Simulation summary

At the DFT-r2SCAN level, the (100) surface of Ta2NiGe [P21/m] (9.6 Å film) shows a surface formation energy of 2.56 J m-2.